Calculated properties

crystal, system, method, remark, "length of the N–Zn bond formed in the reaction, in the product geometry [Å]"
fluorine-passivated wurtzite ZnO(10-10) with 11.9 fluorine atoms per nm², "ligand transfer F* + Ga(NMe2)3 → NMe2* + GaF(NMe2)2, which hands NMe2 to a top Zn atom (originally bonded to 4 F and 1 O), 1.34 nm² surface cell", r2SCAN+rVV10, "the surface is metastable, as it has a lower form", 1.97